Computed values

GaO [Imm2] was studied in HSE06, where its calculated minimum direct band gap equals 2.697 eV, its polycrystalline shear modulus in the Voigt-Reuss-Hill approximation equals 44.22 GPa, its Hill-averaged Young's modulus equals 113.7 GPa, its polycrystalline Poisson's ratio ν (Hill average) equals 0.285, its longitudinal sound velocity v_l (polycrystalline) equals 5.663 km s⁻¹ and its S-wave velocity of the polycrystalline material equals 3.106 km s⁻¹.

Within LDA, Li2CdSiTe4 [I-42m] (-2.25% uniaxial strain along [001], other dimensions held) is found to have a calculated minimum direct band gap of 1.172 eV.

C8H10 [P21/c] (at 1 GPa) was studied in OFR2, where its calculated minimum direct band gap equals 4.261 eV.

Within sX-LDA, B6As5Sb [Pm] (-1% biaxial strain in the (100) plane) is found to have a calculated minimum direct band gap of 1.332 eV.